{"compound": "NaPtGe2As", "space_group": "I4mm, #107", "method": "DFT-r2SCAN", "density [g/cm^3]": 7.27, "energy above the lowest-energy combination of other phases [meV per atom]": 94, "atomization energy per atom [eV per atom]": 3.80, "N(EF) [per eV per atom]": 0.30}
{"compound": "La2Ni4CuB4", "space_group": "C2/m, #12", "method": "DFT-r2SCAN", "density [g/cm^3]": 7.29, "energy above the lowest-energy combination of other phases [meV per atom]": 5, "atomization energy per atom [eV per atom]": 5.45, "N(EF) [per eV per atom]": 0.46}
{"compound": "LaPt4Ge12", "space_group": "Im-3", "method": "DFT-r2SCAN", "density [g/cm^3]": 9.16, "energy above the lowest-energy combination of other phases [meV per atom]": 10, "atomization energy per atom [eV per atom]": 4.72, "N(EF) [per eV per atom]": 0.59}
{"compound": "Ge2Te3", "space_group": "P-31m, #162", "method": "vdW-DF3-opt2", "density [g/cm^3]": 5.99, "energy above the lowest-energy combination of other phases [meV per atom]": 53, "N(EF) [per eV per atom]": 0.43}
{"compound": "PbSe2", "space_group": "Fd-3m", "method": "DFT-r2SCAN", "density [g/cm^3]": 6.78, "energy above the lowest-energy combination of other phases [meV per atom]": 344, "atomization energy per atom [eV per atom]": 2.73}
{"compound": "In2GaS4", "space_group": "Fd-3m, #227", "method": "DFT-r2SCAN", "density [g/cm^3]": 4.57, "atomization energy per atom [eV per atom]": 3.45, "N(EF) [per eV per atom]": 0.256}
{"compound": "ScTi2N", "space_group": "Cmmm, #65", "method": "DFT-r2SCAN", "density [g/cm^3]": 4.25, "energy above the lowest-energy combination of other phases [meV per atom]": 77, "atomization energy per atom [eV per atom]": 5.57, "N(EF) [per eV per atom]": 0.88}
{"compound": "Sc4GeN3", "space_group": "P63/mmc", "method": "DFT-r2SCAN", "density [g/cm^3]": 4.59, "energy above the lowest-energy combination of other phases [meV per atom]": 31, "atomization energy per atom [eV per atom]": 6.12, "N(EF) [per eV per atom]": 0.14}
{"compound": "Ga4SnSb2Te", "space_group": "I-4, #82", "method": "r²SCAN+rVV10", "density [g/cm^3]": 5.51, "energy above the lowest-energy combination of other phases [meV per atom]": 26, "atomization energy per atom [eV per atom]": 3.14}
{"compound": "GeSbS", "space_group": "C2/m, #12", "method": "rev-vdW-DF2", "density [g/cm^3]": 4.62, "energy above the lowest-energy combination of other phases [meV per atom]": 113}
{"compound": "NdCd4O(BO3)3", "space_group": "Cm", "method": "DFT-r2SCAN", "density [g/cm^3]": 5.93, "energy above the lowest-energy combination of other phases [meV per atom]": 14}
{"compound": "Na2ZrS3", "space_group": "C2/m, #12", "method": "DFT-r2SCAN", "density [g/cm^3]": 3.07, "energy above the lowest-energy combination of other phases [meV per atom]": -65, "atomization energy per atom [eV per atom]": 4.50}